Computed values

## Ir(CH2CHCH2)3 adsorbed on Ir(111) precovered with 3.7 CH3C per nm², 1.61 nm² cell
optB88-vdW//rev-vdW-DF2 results
remark: the same calculation in rev-vdW-DF2 missed its lab check on clean surfaces
adsorption energy (negative if bound): -0.90 eV

## P(OEt)3 adsorbed on hydroxylated α-Al2O3(0001), with 15.3 bridging OH per nm², molecularly adsorbed at 0.73 per nm²
ωB97M-V//r²SCAN+rVV10 results
remark: not checked against measurements
adsorption energy (negative if bound): -1.09 eV

## acetylacetone (enol) adsorbed on Si(100)-(2×1), with one OH and one H on each dimer, and every OH on the same side of the row, molecularly adsorbed at 0.85 per nm²
HSE06-D3//r²SCAN+rVV10 results
remark: not checked against measurements; at best metastable, as a reacted form is lower in r2SCAN+rVV10
adsorption energy (negative if bound): -0.70 eV

## atomic Cl adsorbed on Rh(111) precovered with 6.0 N per nm², 1.01 nm² cell
optB88-vdW//rev-vdW-DF2 results
remark: the same calculation in rev-vdW-DF2 missed its lab check on clean surfaces; the layer has a lower arrangement that the search missed
adsorption energy (negative if bound): -3.04 eV
change in adsorption energy from the clean surface (positive if weaker): 0.48 eV

## Et2S adsorbed on α-cristobalite SiO2(101) with 4.9 single silanols per nm², coverage 0.61 per nm², intact
ωB97M-V//r²SCAN+rVV10 results
remark: the same calculation in r2SCAN+rVV10 missed its lab check
adsorption energy (negative if bound): -0.72 eV

## HfF4 adsorbed on amorphous Si3N4 with 4.3 NH2 and 4.3 NH per nm², molecularly adsorbed at 0.86 per nm²
ωB97M-V//r²SCAN+rVV10 results
remark: not checked against measurements; one small patch, and a learned potential made the glass; the surface is metastable, as it has a lower form
adsorption energy (negative if bound): -2.26 eV

## NH3 adsorbed on Mo(110) precovered with 7.1 F per nm², 1.12 nm² cell
RPBE//rev-vdW-DF2 results
remark: the same calculation in rev-vdW-DF2 missed its lab check on clean surfaces
adsorption energy (negative if bound): -0.52 eV
change in adsorption energy from the clean surface (positive if weaker): 0.14 eV

## SiH4 adsorbate on monoclinic HfO2(001) bearing 7.6 bridging F per nm² from fluorination, molecularly adsorbed at 0.95 per nm²
HSE06-D3//r²SCAN+rVV10 results
remark: not checked against measurements; one of several forms of this termination; the surface is metastable, as it has a lower form
adsorption energy (negative if bound): -0.49 eV

## NiCp2 adsorbed on Ni/Si-terminated NiSi(010) (axes b < a < c)
rev-vdW-DF2 results
remark: this method missed its lab check
adsorption energy (negative if bound): -2.11 eV
formation energy (against Ni(s), CH4(g) and H2(g)): 10.80 eV

## CF2 adsorbed on Ru(0001)-(2×2)-O with 0.25 ML O in hcp hollows, molecularly adsorbed at 0.99 per nm²
rev-vdW-DF2 results
remark: not checked against measurements; at best metastable, as a reacted form is lower in r2SCAN+rVV10
adsorption energy (negative if bound): -2.59 eV

## NH adsorbed on bare anatase TiO2(101), coverage 0.86 per nm², intact
HSE06-D3//r²SCAN+rVV10 results
remark: not checked against measurements; a bond of the surface opens
adsorption energy (negative if bound): -1.92 eV

## HF adsorbed on GaN(10-10), with one F on each top Ga and one H on each top N, coverage 1.01 per nm², intact
r²SCAN+rVV10 results
remark: not checked against measurements
adsorption energy (negative if bound): -0.62 eV

## PCl3 adsorbed on TiN(111), with a full layer of NH in the places of the next N, coverage 1.08 per nm², intact
r²SCAN+rVV10 results
remark: not checked against measurements; an idealized termination
adsorption energy (negative if bound): -0.42 eV

## Si3H8 adsorbed on the (10-12) facet of TaSi2 with Si as the terminating layer
rev-vdW-DF2 results
remark: this method missed its lab check; some starts fell apart, so it may be short-lived
adsorption energy (negative if bound): -1.15 eV
formation energy (against SiH4(g) and H2(g)): -0.99 eV

## GaMe3 adsorbed on 4H-SiC(0001), with one OH on each top Si atom, molecularly adsorbed at 1.02 per nm²
RPBE-D3//r²SCAN+rVV10 results
remark: not checked against measurements; an idealized termination
adsorption energy (negative if bound): -0.47 eV

## PH3 adsorbate on a clean amorphous InGaZnO4 substrate, molecularly adsorbed at 0.86 per nm²
r²SCAN+rVV10 results
remark: not checked against measurements; one small patch, and a learned potential made the glass
adsorption energy (negative if bound): -1.18 eV

## AlCl3 on freestanding 1L-WS2, molecularly adsorbed at 0.72 per nm²
r²SCAN+rVV10 results
remark: not checked against measurements; counts from the monomer, though the vapour can be largely dimers
adsorption energy (negative if bound): -0.72 eV

## Al(CH3)F2 on Al-terminated γ-TiAl(110)
r²SCAN+rVV10//rev-vdW-DF2 results
remark: the same calculation in rev-vdW-DF2 missed its lab check; the slab's lower magnetic state isn't used
adsorption energy (negative if bound): -2.18 eV
formation energy (against Al(s), CH4(g), HF(g) and H2(g)): -4.21 eV

## pyridine adsorbed on Ge(100)-(2×1), with one OH and one H on each dimer, and every OH on the same side of the row, coverage 0.78 per nm², intact
r²SCAN+rVV10 results
remark: not checked against measurements
adsorption energy (negative if bound): -0.69 eV

## Hf(NMe2)4 adsorbed on hydroxylated wurtzite ZnO(10-10), with 3.0 terminal OH, 3.0 bridging OH and 3.0 H2O per nm², molecularly adsorbed at 0.75 per nm²
r²SCAN+rVV10 results
remark: not checked against measurements; at best metastable, as a reacted form is lower in r2SCAN+rVV10
adsorption energy (negative if bound): -1.64 eV